Calculated properties

## rhombohedral Pb2Hf7O16 (R-3), +1.8% shear, axes [1-100] and [0001]
DFT (PBEsol) results
remark: doubtful
average electron effective mass: 0.77 mₑ

## wurtzite gallium monoarsenide
DFT (r2SCAN) results
average electron effective mass: 0.05 mₑ
lab value: GaAs (zincblende, F-43m): electron mass 0.065 m_e (300 K)

## monoclinic C6H16I2N2Pd (C2/c)
hybrid DFT (HSE06) results
average electron effective mass: 1.14 mₑ

## monoclinic LiSeAsS (Cm), ε_biax = +1% in the (100) plane
PBEsol+D3(BJ) results
remark: doubtful
average electron effective mass: 0.12 mₑ